First-principles data

Crystal  System  Theory  Remark  Enthalpy relative to the separated reactants at 298 K [kJ mol⁻¹]
encounter complex for gas-phase conversion of MoF₅ and Al(CH₃)₂Cl into MoClF₄ and Al(CH₃)₂F by ligand exchange  S = 1/2  PBE0-D3(BJ)//ωB97X-D3(BJ) (ωB97X-V for some structures)  not checked against measurements  -114.8